crystal	space group	case	lab value	theory	theoretical minimum direct band gap [eV]
ZrSSe	-	2D sheet, biaxial in-plane strain ε = +0.5%	-	PBE	1.239
diamond (carbon)	-	-	smallest direct gap = 7.3 eV (diamond, 298 K)	PBEsol0	7.672
tetragonal CsKMgS2	P-4m2	-	-	r2SCAN	2.728
trigonal Al5BN6	P3m1	-	-	HSEsol	5.525